With r²SCAN+rVV10, we obtain for the reaction Ga-O + H2 → Ga-H + H-O of one molecule with one Ga-O bond in a-InGaZnO4 (at one 1.86 Å bond picked as typical, with the attacked Ga bonded to 4 O, and the leaving O to 2 Ga, 1 Zn and 1 In at angles of 83°, 98° and 116° to the bond, with the molecule beside it, before it reacts) (remark: a learned potential made the glass) a Bader charge of the attacked Ga of 1.88 e, a Bader charge of the leaving O of -1.29 e, a Bader charge of the molecule's attacking H of 0.01 e and a Bader charge of the transferred H of -0.02 e.